Computed values

Calculations on β-SnS in Cmcm (+1.6% uniaxial strain along [010]) with HSEsol (remark: doubtful: the k-points may have missed a band edge, or a crossing of bands) yield a calculated direct gap Eg,dir of 1.136 eV. Measurements on unstrained SnS (orthorhombic, Pnma) find a smallest direct gap of 1.3 eV (approximate).
Calculations on Y₂C₃N₆ in C2/m, No. 12 (+1.2% biaxial strain in the (001) plane) with DD-r²SCANH yield a calculated E_gap of 4.36 eV.
Calculations on HfSiO₄ in Cmmm, No. 65 (-1.2% biaxial strain in the (010) plane) with DFT-HSE06 yield a conduction-band effective mass of 0.56 m_e.
With rSCAN, we obtain for Na₂CdBr₄ in Cmmm, No. 65 (-2.25% uniaxial strain along [001], other dimensions held) (remark: doubtful) a mh* (harmonic average over directions) of 1.652 m_e.
With PET-OMat-S (machine-learned potential), we obtain for NbIrAgAl in P4₂/mmc, No. 131 a lowest ω_opt(Γ) (< 0 if imaginary) of -78.22 cm^-1.
Calculations on La₂SnN₂Se₂ in I4/mmm, No. 139 with HSE12 yield a calculated E_gap of 1.54 eV.
With PET-OMat-S (machine-learned potential), we obtain for Fe₆GaGe in P6̄m2, No. 187 (-2% biaxial strain in the (0001) plane) an average volume per atom of 11.7 Å3/atom.
With PET-OMat-S (machine-learned potential), we obtain for ZnSnHg₄S₂Se₄ in Cm, No. 8 a ΔHf of -0.27 eV/atom.
Calculations on Al in R3̄m, No. 166 with HSEsol yield a calculated E_gap of 0.00 eV. In the lab, Al (phase not stated) shows a band gap of 0 eV (a metal, no gap).
With WC, we obtain for TaNb₃As₂P₂ in C2, No. 5 (+4.5% biaxial strain in the (001) plane) an average DOS within approximately ±0.2 eV of the Fermi level of 0.205 states/eV per atom.
Calculations on W2Mo5 in I4/mmm with DFT-r2SCAN yield an average volume per atom of 15.7 Å3/atom.
With DFT-r2SCAN, we obtain for Ta₄ReTe₁₀ in Cm, No. 8 an average DOS within approximately ±0.4 eV of the Fermi level of 0.466 states/eV per atom.